[rSCAN] Zn₂Sn₂Sb₃P in P1, no. 1 (remark: doubtful: it includes the strain energy of another functional's geometry): energy relative to the composition-weighted average of ZnSnSb₂ and ZnSnP₂ in their I4̄2d forms = 23.66 meV/atom